{"compound": "sinoite (Si₂N₂O)", "system": "Hf interstitial migration, path: the lowest for long-range travel along one line, charge +2", "method": "HSE06", "remark": "the supercell may bias an open shell's anisotropy; not checked against measurements", "ΔP_min, lowest principal value of the transition-state elastic dipole tensor less the orientational average of the ground-state one (P > 0 for expansion) [eV]": -2.1, "middle eigenvalue of ΔP = P_saddle − ⟨P_ground state⟩, with ⟨ ⟩ the average over orientations (positive for lattice expansion) [eV]": 4.3, "largest principal value of the saddle-point elastic dipole tensor relative to the orientationally averaged ground-state dipole tensor (positive for lattice expansion) [eV]": 8.0}
{"compound": "cubic Y2O3", "space_group": "Ia-3", "system": "Sn migration by the interstitial mechanism, path: the lowest for long-range travel, charge +4", "method": "HSE06", "remark": "not checked against measurements", "ΔP_min, lowest principal value of the transition-state elastic dipole tensor less the orientational average of the ground-state one (P > 0 for expansion) [eV]": -8.9, "middle eigenvalue of ΔP = P_saddle − ⟨P_ground state⟩, with ⟨ ⟩ the average over orientations (positive for lattice expansion) [eV]": 9.1, "largest principal value of the saddle-point elastic dipole tensor relative to the orientationally averaged ground-state dipole tensor (positive for lattice expansion) [eV]": 22.5}
{"compound": "bixbyite Sc₂O₃", "system": "H interstitial migration, path: the lowest for long-range travel, charge -1", "method": "HSE06", "remark": "a rival form or path lies close; not checked against measurements", "ΔP_min, lowest principal value of the transition-state elastic dipole tensor less the orientational average of the ground-state one (P > 0 for expansion) [eV]": -2.3, "middle eigenvalue of ΔP = P_saddle − ⟨P_ground state⟩, with ⟨ ⟩ the average over orientations (positive for lattice expansion) [eV]": -0.7, "largest principal value of the saddle-point elastic dipole tensor relative to the orientationally averaged ground-state dipole tensor (positive for lattice expansion) [eV]": 7.7}
{"compound": "CaF₂", "space_group": "Fm3̄m", "system": "diffusion of Ca-site Mg via Ca vacancies, path: the lowest for long-range travel, charge -2", "method": "r2SCAN", "remark": "not checked against measurements", "ΔP_min, lowest principal value of the transition-state elastic dipole tensor less the orientational average of the ground-state one (P > 0 for expansion) [eV]": -2.2, "middle eigenvalue of ΔP = P_saddle − ⟨P_ground state⟩, with ⟨ ⟩ the average over orientations (positive for lattice expansion) [eV]": 8.2, "largest principal value of the saddle-point elastic dipole tensor relative to the orientationally averaged ground-state dipole tensor (positive for lattice expansion) [eV]": 14.1}
{"compound": "rutile GeO2", "space_group": "P42/mnm", "system": "Sn migration by the vacancy mechanism, path: the lowest for long-range travel along one line, on Ge's site, paired with a vacancy of Ge, charge -4", "method": "PBEsol", "remark": "a rival form or path lies close; not checked against measurements", "ΔP_min, lowest principal value of the transition-state elastic dipole tensor less the orientational average of the ground-state one (P > 0 for expansion) [eV]": -11.1, "middle eigenvalue of ΔP = P_saddle − ⟨P_ground state⟩, with ⟨ ⟩ the average over orientations (positive for lattice expansion) [eV]": -6.7, "largest principal value of the saddle-point elastic dipole tensor relative to the orientationally averaged ground-state dipole tensor (positive for lattice expansion) [eV]": 18.2}